## amorphous InGaZnO4 of low density (4.75 g/cm³), O atom (bonded to 2 Ga and 1 Zn; 3.89 Å from the defect) at an O vacancy (charge 0; the missing O was bonded to 1 In, 1 Ga and 1 Zn; nearest metals In at 1.5 Å, Zn at 1.7 Å, Ga at 2.7 Å, Zn at 2.9 Å and Zn at 3.5 Å)
HSE06 on r2SCAN geometries results
remark: such values missed their lab check; a learned potential made the glass; includes a lasting rearrangement of the glass
¹⁷O quadrupolar coupling constant C_Q: -4.44 MHz